the reaction CH2CHCHCH* + O* → CH2CHCCH* + OH* on Ru(10-15)
functional: rev-vdW-DF2
length of the breaking C-H bond in the transition state: 1.34 Å
dTS(H-O), forming bond: 1.31 Å
magnitude of the imaginary frequency at the transition state in the rigid-slab approximation: 1380 cm⁻¹
net atomic Bader charges summed over the adsorbate in the transition state: -1.39 e
ZPE correction to Ea,fwd: -0.12 eV